First-principles data

rev-vdW-DF2 predicts that SiN/θ-CuAl₂(001) (Al-terminated) has a net Bader charge on the adsorbate of -2.25 e, a work function change on adsorption (one adsorbate per 1.46 nm²) of 0.09 eV and a highest harmonic wavenumber of the adsorbate of 711 cm-1.

RPBE//rev-vdW-DF2 gives the reaction CH3CH2CH2CH2* → CH3CH2CH2CH* + H* on Ru/Si-terminated CsCl-type RuSi(110) (remark: not checked against measurements) a reaction energy (each species adsorbed separately) of 0.63 eV.

GGA-PBEsol predicts that Rh_3 on clean RuO₂(110) (not reacted with the substrate) (remark: the same calculation in r2SCAN+rVV10 missed its lab check; the slab's magnetism may be an artefact; its magnetic state differs between methods) has an energy of the heaped or upright form less the flat-lying form of 0.96 eV.

r2SCAN+rVV10 predicts that the reaction HfCp2Cl2 → Hf(C5H5)2Cl* + Cl* (HfCp2Cl2 = dichlorobis(cyclopentadienyl)hafnium) on hydroxylated monoclinic ZrO₂(-111) with 4.5 bridging OH nm⁻² (1.33 nm² supercell) has a Hf-O distance at the transition state (a bond that the reaction forms) of 2.06 Å, a Cl-Zr distance at the transition state (a bond that the reaction forms) of 2.77 Å, a Hf-Cl distance at the transition state (a bond that the reaction breaks) of 3.13 Å, a lower bound on the transition state's imaginary frequency of 47 cm-1 and a zero-point correction to the transition-state energy (relative to the separated reactants) of 0.02 eV.

optB88-vdW//rev-vdW-DF2 predicts that Ti₅P₃ in Pnma, No. 62 (remark: not checked against measurements) has a formation energy (from solid Ti and black phosphorus) of -1.1 eV/atom.

harmonic transition-state theory on RPBE//rev-vdW-DF2 predicts that AlH₃F(ads) → AlH₂F(ads) + H(ads) on the Ru(0001) surface has a log10 of the forward rate constant in s⁻¹ (200 °C) of 12.8, a log10 of the forward rate constant in s⁻¹ (300 °C) of 12.9, a log10 of the forward rate constant in s⁻¹ (400 °C) of 13.0 and a log10 of the backward rate constant in s⁻¹ (300 °C, per site at unit coverages) of 12.9.

HISS gives the point defect P_O in α-alumina in R-3c, No. 167 (spin-polarized, total moment 0 μB at charge state +5 and 1 μB at charge state +4) (remark: it has rearranged away from the named sites; an unsure charge correction; such values missed their lab check) a vertical emission energy if radiative (electron capture at charge +5) of 5.32 eV, a vertical photoionization energy (electron release from charge +4) of 8.15 eV, a vertical emission energy if radiative (hole capture at charge +4) of 1.30 eV and a vertical photoionization energy (hole release from charge +5) of 4.12 eV.

HSE gives the point defect As_N in wurtzite aluminum nitride in P6₃mc, No. 186 (charge +2, spin 1, about Cs symmetry, nucleus: N with 4 Al at 1.85 to 1.90 Å, 3.02 Å from the atom with the most spin) an isotropic ¹⁴N hyperfine coupling a of 3.62 MHz, an axial ¹⁴N hyperfine coupling b (A∥ = a + 2b) of 2.00 MHz, a quadrupole coupling eQVzz/h of ¹⁴N of 0.26 MHz, a field-gradient asymmetry η of 0.66, a net spin on the atom (in its Voronoi cell) of 0.072 electrons and a net s spin on the atom (in its PAW sphere) of 0.003 electrons.

PBEsol on r2SCAN geometries predicts that one impact of a neutral 6.8 eV Xe atom on bare (111) face of Pt (target at 0 K, bombarded at 30° to the normal, line of incidence 2.00 and 1.15 Å from two Pt atoms in the top surface plane, when the incident particle experiences the largest force) (remark: not checked against measurements; one trajectory, not a mean) has a potential energy (relative to the slab at rest and the projectile far away) of 2.91 eV.

rev-vdW-DF2 predicts that *AlH(CH₃)₂ + *TaI₅ → *AlH(CH₃)₂I + *TaI₄ on Al-terminated Al₃Ta(110) (remark: this method missed its lab check; only an estimate, as no saddle converged) has an activation barrier from the separately adsorbed reactants of 0.59 eV.

r2SCAN ΔSCF on r2SCAN+rVV10 geometries predicts that a Xe atom (no bond to the surface) of reacted XeF2 (split into Xe (with no bond to the surface) and 2 × F (on Si)) on Si(100)-(2×1) with one OH and one H coadsorbed on each dimer in a non-alternating arrangement along the row (coverage 0.85 × 10¹⁴ cm⁻²) (remark: its lab check passed, but had no case like this; other products may be lower) has a core-level Xe 3d5/2 binding energy (from the vacuum level of the adsorbate-free surface, calibrated to one measured line) of 674.86 eV.

r2SCAN ΔSCF on r2SCAN+rVV10 geometries gives a Si atom (in Cl5Si2; bonded to 3 Cl and Si) of reacted Si2Cl6 (split into Cl5Si2 (on Ni) and Cl (on Al and Ni)) on bare NiAl(110) (coverage 1.08 per nm²) (remark: not checked against measurements; other products may be lower) a core-level Si 2p3/2 binding-energy shift (relative to Si bonded to 3 Cl and Si in gaseous Si2Cl6, after adding the adsorbate-free surface's work function) of -2.13 eV, an initial-state part of the Si 2p3/2 shift (relative to Si bonded to 3 Cl and Si in gaseous Si2Cl6, after adding the adsorbate-free surface's work function) of -0.32 eV and a final-state (screening) part of the Si 2p3/2 shift (relative to Si bonded to 3 Cl and Si in gaseous Si2Cl6, after adding the adsorbate-free surface's work function) of -1.81 eV.

HSE06 on r2SCAN geometries predicts that an In atom (neighbours O at 2.06, 2.07, 2.10, 2.10 and 2.42 Å; nearest metal Ga at 3.02 Å; 3.28 Å from the defect) at interstitial H (charge +1; as a hydroxyl; nearest metals In at 2.7 Å, In at 2.7 Å, In at 2.7 Å, Ga at 3.0 Å and In at 3.3 Å) in a-InGaO (In:Ga = 1:1) (remark: such values missed their lab check, which had only other elements; a learned potential made the glass) has a quadrupole coupling C_Q of ¹¹⁵In of -210 MHz and a field-gradient asymmetry η of 0.49.

transition-state theory on rev-vdW-DF2//r2SCAN+rVV10 gives aniline adsorbed on fluorine-functionalized amorphous SiO₂ at a coverage of 4.1 F/nm² (lateral cell area 1.45 nm², under 10 Pa of gas) (remark: not checked against measurements; one patch of a glass that a learned potential made; the slab has a lower form) a log10 of the equilibrium fractional coverage by the intact molecule, ignoring reactions (250 °C) of -8.0.

ωB97M-V//r2SCAN+rVV10 gives the reaction Mg* + 2 F* + Al(CH3)3(g) → Mg vacancy + MgF(CH3)(g) + AlF(CH3)2(g) at a top Mg atom (originally bonded to 5 F) on (110) facet of MgF₂ (1.58 nm² surface cell) (remark: r2SCAN+rVV10 missed its lab check on which materials etch) an overall reaction energy per atom removed of 5.80 eV.

r2SCAN+rVV10 gives MoCl5 adsorbed on a full inhibitor layer of benzenethiol (bound by PhSH + NH2* → C6H5S* + NH3; 3.4 per nm²), less one molecule per cell, on a-Si₃N₄ surface bearing 4.3 NH₂ groups and 4.3 NH groups per nm² (1.16 nm² supercell) (remark: one patch of a glass that a learned potential made; the slab has a lower form) a shortest distance from the molecule's Mo to the surface's N of 2.32 Å, a height of the precursor's Mo above the undisturbed layer's top heavy atom of -0.4 Å and a net Bader charge of the adsorbed molecule of -0.27 e.

HSE predicts that beryllium-doped HfO₂ in the polar Pca2_1 phase, Be on 9.38% of cation sites with compensating V_O on 4.69% of O sites (zero stress, single Hf₂₉Be₃O₆₁ SQS, single domain, axis 1 ∥ long axis, axis 3 ∥ P (fluorite reference)) (remark: not checked against measurements; the polar phase is strongly distorted; a more distorted form of the stress-free polar phase is lower) has an elastic constant C44 of 69 GPa, an elastic constant C55 of 56 GPa and an elastic constant C66 of 83 GPa.

B3LYP-D4/C-PCM predicts that aqueous H₂O₂ oxidation of the Ge-Si bond in a Ge(OSiH₃)₃-SiH₃ cluster representing SiGe with a native oxide layer (3 extra explicit H2O, [etchant] = 1 M, multistep oxidation pathway) (remark: this method missed its lab check; ωB97M-V's barriers for Ge and SiGe are far above those from measured etch rates) has a Gibbs energy rise at 25 °C (between the two points that set ωB97M-V's barrier) of 71.9 kJ/mol.

r2SCAN with semicore states predicts that an O atom (bonded to 1 In and 2 Ga at 1.89 to 2.05 Å) in a-InGaO (In:Ga = 1:2) (undefected host, quenched structure no. 2) (remark: such values missed their lab check; a learned potential made the glass) has a quadrupole coupling C_Q of ¹⁷O of 4.92 MHz.

DFT-LDA predicts that Hf₀.₅Zr₀.₅O₂ in the antipolar Pbca structure with a cation-site Sn doping level of 18.8% (fully relaxed, single Hf₁₃Zr₁₃Sn₆O₆₄ SQS) (remark: not checked against measurements) has an energy relative to the polar Pca21 phase of -12.6 meV per formula unit.

r2SCAN ΔSCF on r2SCAN+rVV10 geometries gives a surface W atom (bonded to 10 W, and to N of the adsorbate; 0.1 Å above the adsorbate-free surface's top heavy atom; one of 2 alike) beside reacted Hf(NMe2)4 (split into C8H23HfN4 (on W) and H (on W)) on bare W(110) (coverage 0.88 per nm²) (remark: its lab check passed, but had no case like this; other products may be lower) a core-level W 4f7/2 binding energy (from the Fermi level, calibrated to one measured line) of 31.17 eV, a core-level W 4f7/2 binding-energy shift (relative to the substrate's own line) of -0.22 eV, an initial-state part of the W 4f7/2 shift (relative to the substrate's own line) of -0.11 eV and a final-state (screening) part of the W 4f7/2 shift (relative to the substrate's own line) of -0.11 eV.

r2SCAN+rVV10 with HSE06 band edges gives interstitial Ni in GeAsSe in Pnna (remark: a lower state may be missing; such peaks were too low in GaN) an emission peak if radiative (electron capture at charge +1) of 1.09 eV.

PBE0-D3(BJ)/SMD//B3LYP-D4 predicts that the aqueous cleavage of the B-O bond of B(OH)2-OSi(OH)3 (a cluster model of borosilicate glass) by NH2OH (by its O) (3 further explicit waters, etchant at 1 mol/L, associative path) (remark: this method missed its lab check) has a Gibbs energy of the product complex relative to the separated reactants (25 °C) of 6.0 kJ/mol.

RPBE//rev-vdW-DF2 predicts that CHCHCHCHCC(ads) → CHCCHCHCC(ads) + H(ads) on the Mo(110) surface (remark: not checked against measurements) has a reaction energy (each species adsorbed separately) of -1.00 eV.